r2SCAN predicts that a free-standing 0.8 nm diameter [110] nanowire of Al2Sc (space group Fd-3m) (15 atoms per repeat, as Al10Sc5, 300 K, current along the wire) (remark: not checked against measurements; magnetic here, unlike the bulk, perhaps spuriously; very sensitive to the Fermi level) has a G_ball (ΔEF = -0.2 eV) of 1.81 G₀, a G_ball (ΔEF = -0.1 eV) of 1.93 G₀, a G_ball (ΔEF = +0.1 eV) of 2.37 G₀ and a G_ball (ΔEF = +0.2 eV) of 2.68 G₀.

r²SCAN with HSE06 band edges predicts that Li at the In position in indium aluminum arsenide (InAl3As4) (space group P-43m, #215) (chemically ordered alloy, growth conditions giving the lowest formation energy, Δμ(Li) = -1.14 eV, Δμ(In) = -0.76 eV with respect to elemental Li and In) (remark: not checked against measurements) has a charge-state -2 formation energy (EF at the VB maximum) of 3.22 eV and a defect formation energy with EF halfway between the VBM and CBM of 1.07 eV.

harmonic transition-state theory on rev-vdW-DF2 predicts that the splitting of surface-bound SiH2Cl2 into adsorbed SiH2Cl and one chlorine adatom on the silicon-terminated (10-12) face of TaSi2 precovered with 6.5 iodine atoms per square nanometer (periodic surface cell of 1.53 square nanometres) (remark: this method missed its lab check on clean surfaces' barriers; the layer rearranges into a higher form than its reference, and a lower one may exist; the search may have missed a lower arrangement of the layer) has a log10 of the reactive sticking coefficient at 300 °C, neglecting site blocking by the layer of -18.7.

HISS predicts that N on O's site in ZrSiO4 (space group I41/amd) (net spin 1 μB at charge 0 and 0 μB at charge -1) has a ΔQ (0/-1) of 2.14 amu^½ Å and a peak atomic displacement for the 0/-1 charge-state pair of 0.15 Å.

r2SCAN gives intergranular diffusion of N along the Σ5 (210)[001] symmetrical tilt boundary in fcc Ir (remark: this method missed its lab check) an E_seg relative to the most stable bulk Ir site (negative = bound) of -1.22 eV.

HSE06 ΔSCF on r²SCAN+rVV10 geometries predicts that an As atom (bonded to 3 H, and to Ga of the surface) of intact adsorbed AsH3 on bare (110) face of In0.5Ga0.5As (adsorption density 0.69 nm⁻²) (remark: its lab check passed, but had no case like this; the alloy is an ordered stand-in; its calibration, in a metal, may not carry over) has a binding energy Eb of the arsenic 3d5/2 level with respect to the vacuum level of the surface without adsorbates (calibrated to one measured line) of 48.03 eV.

HSE06 gives In on Si's site next to interstitial Co in diamond cubic Si (space group Fd-3m) (charge 0, spin 1, about C3v symmetry, nucleus: Si with 4 Si at 2.34 to 2.37 Å, 4.53 Å from the atom with the most spin, mean of 6 alike) a net spin within the atom's Voronoi cell of 0.007 electrons, a s-orbital spin population in the atom's PAW sphere of 0.001 electrons and a p-orbital spin population in the atom's PAW sphere of 0.002 electrons.

HSE06 gives a Ge dangling bond (backed by two Si and one Ge) with added OH near the interface of SiO2 on relaxed Si0.5Ge0.5(001) (depth in Si0.5Ge0.5 = 1.4 Å, relative to interface 1) (remark: one site in one model; its depth differs with its charge) a M_tot (spin) for charge state 0 of 0.00 μB.

LAK on r²SCAN geometries predicts that an O atom (neighbours Zn at 1.89 Å (which has 3 O), Zn at 2.07 Å (4 O), In at 2.29 Å (6 O), In at 2.32 Å (5 O); 2.3 Å from the defect) at an O vacancy (charge 0; the missing O was bonded to 5 Zn; nearest metals Zn at 1.7 Å, Zn at 1.8 Å, Zn at 2.0 Å, Zn at 2.1 Å and Zn at 2.5 Å) in amorphous In-Zn oxide (In:Zn = 1:2) (remark: such values missed their lab check; a learned potential made the glass; it may ionize in a larger cell) has a nuclear quadrupole coupling constant C_Q of ¹⁷O of 2.19 MHz and a η (EFG) of 0.23.

PBEsol on r²SCAN geometries predicts that Re at the Si position in molybdenum silicide (MoSi2) (space group I4/mmm, #139) (remark: not checked against measurements; may not be converged with the cell's size) has a solution energy of Re relative to bulk Re and bulk Si of 4.28 eV.

B3LYP-D4/C-PCM with no outer waters predicts that the [Ce(C2H3O2)2(OH)(H2O)3] species in an aqueous medium (distorted dodecahedral, doublet, ligand bound by 4 carboxyl O; ligand, in any protonation state: acetate) has an O–H bond length for the most positively charged H of 0.970 Å, a ZPE of 472.9 kJ mol⁻¹ and a coordination number of the Ce center of 8.

r²SCAN+rVV10 gives an N atom (in C8H24N4Ta; bonded to 2 C and Ta; one of 4 alike) of the adsorbed product of the step O-H* + Ta(NMe2)5 → O-Ta(NMe2)4* + HNMe2 on hydroxylated β-Ga2O3(010), with 5.8 terminal OH and 5.8 bridging OH per nm² (coverage 0.73 per nm²) (remark: the product may have lower forms) a d(N–C) of 1.44 Å, a d(N–Ta) of 2.04 Å and a height relative to the topmost heavy atom of the surface before adsorption of 1.4 Å.

r2SCAN predicts that a •N≡Ga3 dangling bond with the N replaced by S, near the interface of HfO2 on GaN(0001) (d = 1.2 Å into GaN, interface 2: N-polar GaN(000-1)/HfO2) (remark: one site in one model; not checked against measurements) has a passivation reaction energy (negative if exothermic) exchanging atoms with orthorhombic S8 and N2 molecules (Fermi level at mid-gap of GaN) of -0.75 eV.

B2GP-PLYP-D3(BJ)//ωB97X-D3(BJ) predicts that the gas-phase dissociative electron attachment e⁻ + Ti(CH2tBu)Cl3 → TiCl3⁻ + CH2tBu (remark: not checked against measurements) has a thermochemical threshold at 0 K of 0.31 eV.

rev-vdW-DF2 predicts that the band of the Hf-N stretch of NH2 bonded to Hf (one mode per cell) at the reacting site before the step N-HfCl2(NH2)* + NH3 → N-HfCl(NH2)2* + HCl (earlier: HfCl4 binds at N-H and loses Cl as HCl, then NH3 replaces the grafted group's Cl with NH2, releasing HCl) on β-Si3N4(0001) with 6.0 NH2/nm² and 6.0 NH/nm² (slab model with a cell area of 1.5 nm²) (remark: not checked against measurements; less sure, as it couples to atoms that were held) has an IR intensity per cell with the field normal to the surface of 1.4 km/mol.

RPBE//rev-vdW-DF2 gives HCl* → Cl* + H* bond scission on Si-terminated NiSi2 (111) pre-covered with 10.4 Si nm⁻² (periodic surface cell of 1.15 square nanometres) (remark: not checked against measurements) a reaction energy for separately adsorbed reactants and products of -1.66 eV.

r2SCAN predicts that O on N's site next to Si on B's site in h-BN (space group P63/mmc) (at the measured lattice, charge 0) has an average partial charge from Bader analysis of 2 boron atoms 1.9 Å away from the defect center of 2.25 e, an average partial charge from Bader analysis of 2 nitrogen atoms 2.1 Å away from the defect center of -2.25 e, an average partial charge from Bader analysis of 2 nitrogen atoms 2.6 Å away from the defect center of -2.21 e, an average partial charge from Bader analysis of 2 boron atoms 2.7 Å away from the defect center of 2.22 e, an average partial charge from Bader analysis of 2 nitrogen atoms 3.1 Å away from the defect center of -2.22 e and an average partial charge from Bader analysis of 2 boron atoms 3.3 Å away from the defect center of 2.22 e.

r²SCAN + T-matrix and Boltzmann transport predicts that Cr at the In position in indium arsenide (InAs) (charge state +1, 2 unpaired electrons, free-carrier scattering neglected, defect concentration 1 × 10²⁰ cm⁻³) (remark: this method missed its lab check on dopants that give free carriers; the defect's scattering is probably a little low; leaves out scattering by the defect's spin or reorientation; the host's gap nearly or wholly closes in this functional) has an average rate of phonon scattering by defects at 0.5 THz from bond-stiffness changes alone of 0.096 ns⁻¹, an average rate of phonon scattering by defects at 1 THz from bond-stiffness changes alone of 2.6 ns⁻¹, an average rate of phonon scattering by defects at 1.5 THz from bond-stiffness changes alone of 21 ns⁻¹ and an average rate of phonon scattering by defects at 2 THz from bond-stiffness changes alone of 51 ns⁻¹.

rev-vdW-DF2//r²SCAN+rVV10 gives the reaction NH2(g) + H* → NH3(g) (abstraction by a radical) at a surface Si atom on 3C-SiC(001) 2×1 covered by H (1.52 nm² simulation cell) (remark: r2SCAN+rVV10 missed its lab check on barriers; a higher saddle may lie on the way; an electron probably moves on adsorption; other bonds change too; the surface has already gained unpaired spins) an activation barrier relative to the adsorbed state of 1.76 eV.

HSE06 on r²SCAN geometries predicts that an O atom (bonded to 4 In at 2.16 to 2.30 Å) in amorphous oxide of In and Ga in the atomic ratio 2:1 (non-defective cell, melt-quench realization 3) (remark: such values missed their lab check; a learned potential made the glass) has a nuclear quadrupole coupling constant C_Q of ¹⁷O of -2.09 MHz.

PBEsol ΔSCF on r²SCAN geometries predicts that La at the Al position complexed with C at the Al position in alpha-Al2O3 (charge +1, atom: O with 1 C at 1.29 Å, 1 Al at 2.02 Å and 1 La at 2.58 Å, 1.3 Å from the defect) (remark: such values missed their lab check) has an O 1s XPS chemical shift relative to the defect-free host of 2.68 eV.

DD-PBE0 on HSE06 geometries gives Tc on Ge's site in rutile GeO2 (space group P42/mnm) (charge 0, spin 3/2, about D2h symmetry, nucleus: Ge with 6 O at 1.88 to 1.90 Å, 3.45 Å from the atom with the most spin, mean of 4 alike) an e²qQ/h of ⁷³Ge of 15.8 MHz and a net spin within the atom's Voronoi cell of 0.004 electrons.

PBEsol on HSE06 geometries predicts that Zn on Al's site next to Zn on Al's site in wurtzite AlN (space group P63mc) (charge +1, spin 3/2, about Cs symmetry) has a spin population summed over all Al atoms of 0.07 electrons, a spin population summed over all N atoms of 2.69 electrons and a spin population summed over all Zn atoms of 0.23 electrons.

HSE06 gives Ta at the Hf position complexed with Ba at the Hf position in m-HfO2 (total magnetic moment 1 μB for q = 0 and 0 μB for q = -1, metastable configuration at q = -1) (remark: one charge is never the lowest (negative U); such energies were too low in their lab check) an Eem for electron capture at q = 0 (vertical, if radiative) of 2.69 eV and a vertical absorption energy for exciting an electron from the defect at charge -1 to the conduction band of 5.52 eV.